DFT results

HSE12s gives a neutral Nb vacancy in Ta2NbIr [P42/mmc] (32-atom cell) a density of states within about 0.4 eV of the Fermi energy of 0.482 states/eV per atom.
DFT-HSE06 gives an Au dopant on a Co site in HfCo₂Ga [P4/mmm] (1 in 16) (remark: doubtful: the average over energy may be far from the value at the Fermi level itself, and can even change the other way) a density of states within about 0.4 eV of the Fermi energy of 0.346 states/eV per atom.